DFT results

formula, symmetry, theory, average volume per atom [Å³ per atom]
Zn2Sn2SeTe3, #8, PBEsol, 26.5
GaAlRe2Si2, #11, r2SCAN, 13.6
Mo2As2P, #8, r2SCAN, 17.0
InYSe3, #160, rev-vdW-DF2, 28.7
PbBaAsCl, #25, BEEF-vdW, 34.8
C18H10Se4, P-1, rVV10, 12.2
CrCu2Se4, #42, rev-vdW-DF2, 21.8
PtPd3CoMo5, #25, PBEsol, 14.3